Q: What does HSE06 ΔSCF give for a Si atom (bonded to 3 O at 1.61 to 1.62 Å and 1 N at 1.69 Å; bonded to the added N; 5.2 Å into the amorphous SiO2 from the other interface) at an O vacancy with added NH (charge 0; 6.3 Å into the amorphous SiO2 from the interface) in a stack of simulation model 2 of a non-crystalline SiO2 layer over non-crystalline InGaZnO4 (remark: atoms' shifts narrowly missed their lab check; one small model of the interface; the frozen core made Si's shifts 12% too large in test molecules)?
A: The Si 2p XPS peak shift toward higher binding energy from the average position inside the amorphous SiO2 before the defect is introduced is -0.41 eV.

Task: estimate the rev-vdW-DF2 result for O-precovered Ru(10-15) (8.9 O per nm²) with adsorbed CHC (supercell area of 1.35 nm²) (remark: the layer rearranges into a higher form than its reference, and a lower one may exist; the search may have missed a lower arrangement of the layer).
Answer: Bader charge on the adsorbate (net) -0.67 e, ΔWF on adsorption -0.12 eV and highest adsorbate normal-mode frequency (harmonic approximation) 3022 cm⁻¹

Task: estimate the r²SCAN+rVV10 result for the reaction H2(g) + Cl* → H* + HCl(g) (exchange with a surface group; the molecule's H atom bonds to the surface group's Cl atom, and the rest of the molecule stays on the surface) at a surface Ga atom on otherwise clean GaAs(001)-c(4×4)α (with H on a neighbouring As, dimer in the middle of its block, 1.28 nm² surface cell).
Answer: d(H–Cl) at the TS (bond formed) 1.54 angstrom, transition-state interatomic distance of the H–H bond broken in the reaction 1.10 angstrom, R(Ga-Cl) in the transition-state geometry, bond broken 2.50 angstrom and lower bound on the TS imaginary frequency 884 cm⁻¹

Task: estimate the ωB97M-V//r²SCAN+rVV10 result for the reaction Al* + 3 F* + Hdmae(g) → AlF2(dmae)(g) + HF(g) (dmae = 2-dimethylaminoethoxide) at the added Al atom (originally bonded to 5 F) on α-AlF3(01-12) decorated with a single added AlF3 unit (1.92 nm² supercell) (remark: r2SCAN+rVV10 missed its lab check on which materials etch).
Answer: overall reaction energy per removed atom 2.42 eV

Task: estimate the hybrid DFT (HSE06) result for a boron–vacancy defect pair (B(Al)–V(N)) in w-aluminum nitride (charge +2, spin 1/2, about Cs symmetry, nucleus: Al with 4 N at 1.88 to 1.91 Å, 3.0 Å from the atom with the most spin, mean of 2 alike) (remark: the isotropic part lacks core polarization).
Answer: aluminum-27 A-tensor principal value closest to zero 10.5 MHz, principal ²⁷Al hyperfine coupling of second-largest magnitude 10.6 MHz and largest-magnitude principal component of A(²⁷Al) 13.1 MHz

Task: estimate the DFT (r2SCAN) result for heavily vanadium-doped germanium (Fd-3m, 3.12% of sites substituted, 1.4×10²¹ cm⁻³) (periodic neutral impurities, r2SCAN lattice of the undoped host, spin-orbit coupling neglected, conduction band minimum taken at the L point) (remark: not checked against measurements).
Answer: doping-induced valence band edge shift (aligned at the host cores) -0.198 eV, spectral weight PKm(k) of the valence band edge state 71 %, VBM weight on V 17 %, minority-minus-majority spin splitting of the valence band maximum (VBM) 0.223 eV, ΔE_CBM (doped minus undoped, host cores aligned) 0.165 eV and remaining spectral weight at the bottom of the conduction band 75 %

Q: What does PBEsol ΔSCF on r²SCAN+rVV10 geometries give for a C atom (bonded to 3 H and C; one of 2 alike) of intact adsorbed iPrOH on bare Al(111) slab (surface coverage 0.91 nm⁻²) (remark: its lab check passed, but had no case like this; the hole is probably overscreened in this small cell; a charge-transfer final state, so the main line may lie higher)?
A: The C 1s core-level binding energy relative to EF (calibrated against one experimental peak) is 286.14 eV.

Task: estimate the B2GP-PLYP-D3(BJ)//ωB97X-D3(BJ) result for the gas-phase ion-pair formation e⁻ + SiCl2(NMe2) → SiCl2⁻ + NMe2⁺ (rearranged) + e⁻ (remark: not checked against measurements).
Answer: thermochemical threshold Eth(0 K) 6.90 eV